DFT results

We ran HSE06 hybrid DFT on a Si dangling bond with N, N, O back bonds plus an extra NH2, near the interface of Si2N2O and Si(001) (z = 3.4 Å into amorphous Si2N2O, with z = 0 at interface 2) (remark: one site in one model; the site was built around H, so may be tight; a lower structure may be missing; the passivant also bonds to other atoms; not checked against measurements) and found that its ΔE_pass vs. N2 and H2 molecules, Fermi level at the Si midgap (exothermic < 0) is -0.74 eV and its passivation energy with NH3, releasing 1/2 H2 (negative if exothermic, Fermi level at Si midgap) is 0.37 eV.

When a Ga dangling bond (backed by two As and one O) with added NH2 near the interface of Al2O3 on Ga-terminated GaAs(001) (0.7 Å into GaAs from interface 1 (cation-terminated top (001) face of GaAs, in contact with Al2O3)) is calculated with HSE06 hybrid DFT (remark: one site in one model; the site was built around H, so may be tight; a lower structure may be missing; the passivant also bonds to other atoms; not checked against measurements), the ΔE_pass vs. N2 and H2 molecules, Fermi level at the GaAs midgap (exothermic < 0) is -1.79 eV and the passivation ΔE (exothermic negative) for reaction with NH3 giving off 1/2 H2, Fermi level at gap center of GaAs is -0.68 eV.

When an O vacancy with added NH near the interface of SiO2 on the polar faces of 4H-SiC (model 3) (0.8 Å into the a-SiO2 from interface 1, (0001) Si face of 4H-SiC in contact with SiO2) is calculated with HISS (remark: one site in one model; not checked against measurements), the passivation reaction energy (negative if exothermic) exchanging atoms with N2 molecules and H2 molecules (Fermi level at mid-gap of 4H-SiC) is -2.01 eV and the passivation reaction energy (negative if exothermic) from NH3, releasing H2 (Fermi level at mid-gap of 4H-SiC) is -0.79 eV.